RuSc₃C₄ (Immm) was studied in r2SCAN+rVV10, where its elastic shear modulus equals 124 GPa and its elastic modulus equals 307 GPa.
Within r2SCAN+rVV10, Cu₃Y₇Te₁₂ (P1) is found to have an elastic shear modulus of 23 GPa and an elastic modulus of 58 GPa.